Computed values

Ag_Pd (site 2 of 2) in BaPd₃Ge (Imma) (1 in every 18 substituted) was studied in r2SCAN, where its D(E) averaged from about 0.4 eV below to about 0.4 eV above EF equals 0.403 states/eV per atom.